formula & system & functional & remark & isotropic ⁷⁵As hyperfine coupling a [MHz] & axial ⁷⁵As hyperfine coupling b (A∥ = a + 2b) [MHz] \\
\hline
GaAs & As-on-Ga antisite adjacent to Sn replacing Ga, charge 0, spin 1/2, about Cs symmetry, nucleus: As with 4 Ga at 2.44 to 2.45 Å, 5.57 Å from the atom with the most spin, mean of 2 alike & DD-PBE0 on HSE06 geometries & the isotropic part lacks core polarization & 51.2 & 4.14 \\